Computed values

We ran DFT (PBEsol) on Bi diffusion along the Σ11 (113)[1-10] symmetric tilt grain boundary in fcc Cu (remark: the same calculation in r2SCAN missed its lab check) and found that its E_m of the Bi–vacancy complex on Cu sites, ∥ [1-10] is 1.31 eV and its E_m of the Bi–vacancy complex on Cu sites, ∥ [33-2] is 1.50 eV.